Calculated properties

When MgZrN2 (space group R-3m) is calculated with HSE06, the volume is 11 Å³/atom.
When YAg3PdO4 (space group P3) is calculated with r2SCAN, the volume is 14 Å³/atom.
When Ca5Cu4S7 (space group P-3m1) is calculated with r2SCAN, the volume is 19 Å³/atom.
We ran r2SCAN on Cu2Zr2O5 (space group P-1) and found that its volume is 14 Å³/atom.